We ran r2SCAN+rVV10 on the (102) surface plane of tetragonal Al1 B1 Cu2 S4 (space group I-4, #82) and found that its surface energy per unit area is 0.77 J/m2.

When the (011) surface of Pd13B2 (space group P-1) is calculated with RPBE, the surface energy per unit area is 1.19 J/m2.

We ran DFT-PBEsol on Ti3AlC2 MAX phase and found that its ΔHf is -0.83 eV/atom.

When cubic osmium silicide (OsSi) (space group Pm-3m, #221) is calculated with DFT (LDA), the net magnetic moment μ is 0.00 μB per atom.

We ran DFT (LDA) on cubic LaAg intermetallic (space group Pm-3m, #221) and found that its net magnetic moment μ is 0.00 μB per atom.

We ran r2SCAN+rVV10 on LiSbO3 (space group R3c) (no spin) and found that its ΔHf is -1.90 eV/atom.

We ran DFT (r2SCAN) on zinc blende ZnO and found that its ΔHf is -1.62 eV/atom. Experiment gives ZnO (zincite, P63mc) a formation enthalpy of -348.3 kJ/mol (298 K).

We ran DFT (LDA) on TaPdPt2 (space group Pmmn) and found that its net magnetic moment μ is 0.00 μB per atom.

We ran DFT (r2SCAN) on the (012) surface plane of orthorhombic KSCN and found that its surface energy per unit area is 0.17 J/m2.

We ran DFT (r2SCAN) on the (111) surface of Ni7GeSi16 (space group Fm-3m) (no spin) and found that its surface energy per unit area is 0.88 J/m2.

We ran r2SCAN+U on trigonal strontium manganese fluoride (SrMn2F6) (space group P-31m, #162) and found that its D_calc is 3.76 g/cm^3 and its energy relative to competing phases is 37 meV per atom.

When monoclinic silver hafnium telluride (Ag2HfTe3) (space group C2/m, #12) is calculated with r2SCAN+rVV10 (remark: another defect is cheaper), the lowest formation energy of an AB + BA antisite defect pair is 1.43 eV.